tetragonal Y₈InSn₅ (I4̄) by r²SCAN => ħω_p 1.71 eV, √⟨v_F²⟩ 2.26 ×10⁵ m/s, bulk resistivity × electron mean free path 50.5 ×10⁻¹⁶ Ω m², smallest intraband plasma frequency 1.59 eV, largest principal plasma frequency 1.77 eV, resistivity scaling figure of merit ρλ for the best axis 49.1 ×10⁻¹⁶ Ω m²